Calculated properties

## AgInTe2 (silver indium telluride) in P-4m2
r2SCAN+rVV10 results
G: 13.4 GPa
modulus of elasticity in tension: 36.7 GPa

## CeOsB4 in Cmmm
r2SCAN meta-GGA results
G: 191 GPa
modulus of elasticity in tension: 454 GPa

## NaZn2(BO3)Cl2 in R32
r2SCAN+rVV10 results
G: 13 GPa
modulus of elasticity in tension: 34 GPa

## Li2B2S5 in Fmm2
r2SCAN meta-GGA results
G: 8 GPa
modulus of elasticity in tension: 21 GPa

## Cu2S in C2/c
r2SCAN meta-GGA results
G: 21 GPa
modulus of elasticity in tension: 56 GPa

## CsSCN (cesium thiocyanate) in Pnma
r2SCAN+rVV10 results
G: 6 GPa
modulus of elasticity in tension: 16 GPa

## m-Ni4B3
r2SCAN meta-GGA results
G: 101 GPa
modulus of elasticity in tension: 266 GPa

## ZrNiGe in P63mc
r2SCAN meta-GGA results
G: 90 GPa
modulus of elasticity in tension: 224 GPa

## Cr3VO6 in R3
r2SCAN+U results
G: 99 GPa
modulus of elasticity in tension: 259 GPa

## YHg2 in P6/mmm
DFT (PBE) results
G: 29 GPa
modulus of elasticity in tension: 76 GPa

## KAlTe2 in I4/mcm
r2SCAN+rVV10 results
G: 16 GPa
modulus of elasticity in tension: 39 GPa

## C14 FeBe2 in P63/mmc
r2SCAN meta-GGA results
G: 156.8 GPa
modulus of elasticity in tension: 351 GPa

## BaAgAs in P63/mmc
r2SCAN meta-GGA results
G: 33 GPa
modulus of elasticity in tension: 80 GPa

## Tl2HgSe4 in Cmc21
r2SCAN+rVV10 results
G: 13 GPa
modulus of elasticity in tension: 34 GPa

## rhombohedral Fe-I boracite (Fe3B7O13I)
r2SCAN+U results
G: 88.7 GPa
modulus of elasticity in tension: 222 GPa

## CsCl-type TiRe
r2SCAN meta-GGA results
G: 79 GPa
modulus of elasticity in tension: 214 GPa

## La2CuBr in R-3m
r2SCAN meta-GGA results
G: 12 GPa
modulus of elasticity in tension: 31 GPa

## Cu2Be in P4122, treated as non-magnetic
r2SCAN meta-GGA results
G: 62 GPa
modulus of elasticity in tension: 164 GPa

## Ag3Au2In5Se10 in P1
r2SCAN+rVV10 results
G: 11 GPa
modulus of elasticity in tension: 30 GPa

## BaCu2P4 in I4/mmm
DFT (PBE) results
G: 27 GPa
modulus of elasticity in tension: 73 GPa

## BaSrRu4As4 in P4/mmm
r2SCAN meta-GGA results
G: 42 GPa
modulus of elasticity in tension: 109 GPa

## Al2UO6 in P-31m
r2SCAN+U results
G: 109 GPa
modulus of elasticity in tension: 281 GPa

## Li2TiSiO5 (lithium titanium silicate) in P-1
r2SCAN meta-GGA results
G: 49 GPa
modulus of elasticity in tension: 119 GPa

## TeO2 (tellurium dioxide) in P21/c
r2SCAN+rVV10 results
G: 32 GPa
modulus of elasticity in tension: 75 GPa
lab value: TeO2 (P41212): Young's modulus = 45 GPa; TeO2 (amorphous): shear modulus = 20.6 GPa (298 K, ultrasonic)